Simulation summary

[r2SCAN+rVV10] K2CuAuI6 (I4/mmm): nearest neighbours (Cu–I) = 2.49 Å, nearest neighbours (Au–I) = 2.68 Å, nearest neighbours (K–I) = 4.03 Å
[r2SCAN] Ca4FeNi2C5 (C2/m): nearest neighbours (C–C) = 1.29 Å, nearest neighbours (Ni–C) = 1.79 Å, nearest neighbours (Fe–C) = 1.92 Å, nearest neighbours (Ca–C) = 2.54 Å
[r2SCAN] Ta3PtN (P21/m): nearest neighbours (Ta–N) = 2.14 Å, nearest neighbours (Ta–Pt) = 2.75 Å
[r2SCAN] SrCo2Ga5 (Immm): nearest neighbours (Co–Ga) = 2.25 Å, nearest neighbours (Sr–Ga) = 3.36 Å